Na₆Cu₃Ti₂GeO₁₂ (C2/m) by r2SCANh (remark: the magnetic order is undecided) => net magnetic moment μ 0.12 Bohr magnetons per atom
BeThO3 (Pm-3m) by HSE06 => net magnetic moment μ 0.00 Bohr magnetons per atom
ScSnSbO₆ (Cmmm) by r2SCAN => net magnetic moment μ 0.00 Bohr magnetons per atom
Hg₂GeTe₄ (I-4) by r2SCAN => net magnetic moment μ 0.00 Bohr magnetons per atom
CrGeS₃ (R-3) by r2SCAN+rVV10 => net magnetic moment μ 0.00 Bohr magnetons per atom
Ti2Co2Ir2BeZn (R-3m) by r2SCAN => net magnetic moment μ 0.00 Bohr magnetons per atom
TiPdAs (P-62m) by r2SCAN+rVV10 => net magnetic moment μ 0.00 Bohr magnetons per atom
KBaTlGe (F-43m) by r2SCAN => net magnetic moment μ 0.00 Bohr magnetons per atom
Rh₄Pd₄Ge (I4/mmm) by r2SCAN => net magnetic moment μ 0.00 Bohr magnetons per atom
RbFeO2 (P212121) by r2SCAN+U => net magnetic moment μ 0.00 Bohr magnetons per atom
MnCo₅Ge₂ (P4/mmm) by r2SCAN => net magnetic moment μ 1.28 Bohr magnetons per atom
AcInBiSb (P21/m) by r2SCAN => net magnetic moment μ 0.00 Bohr magnetons per atom
CsCl-type MgAg by r2SCAN => net magnetic moment μ 0.00 Bohr magnetons per atom
Ta3NbN6 (P63/mcm) by r2SCAN+rVV10 => net magnetic moment μ 0.00 Bohr magnetons per atom
Zn₃Al (P-6m2) by r2SCAN => net magnetic moment μ 0.00 Bohr magnetons per atom
CaPbSnTe3 (I4mm) by r2SCAN+rVV10 => net magnetic moment μ 0.00 Bohr magnetons per atom
Sc2CdZn (Fm-3m) by r2SCAN => net magnetic moment μ 0.00 Bohr magnetons per atom
Ca₂HfN₂ (R-3m) by r2SCAN+rVV10 => net magnetic moment μ 0.00 Bohr magnetons per atom
Au₂Be (I4/mmm) by r2SCAN => net magnetic moment μ 0.00 Bohr magnetons per atom
Ba₂SnO₂S₂ (I4/mmm) by r2SCAN+rVV10 => net magnetic moment μ 0.00 Bohr magnetons per atom
ZnPt₃O₇ (R-3) by HSE06 => net magnetic moment μ 0.00 Bohr magnetons per atom
ScHf₂TiN₄ (Cmmm) by PBEsol => net magnetic moment μ 0.00 Bohr magnetons per atom
CuVO₃ (R3c) by r2SCAN+U => net magnetic moment μ 0.00 Bohr magnetons per atom
CaAl₂O₄ (P2₁/m) by r2SCAN => net magnetic moment μ 0.00 Bohr magnetons per atom